DFT results

1. antifluorite sodium oxide: r2SCAN+rVV10 calculated min. direct gap 2.61 eV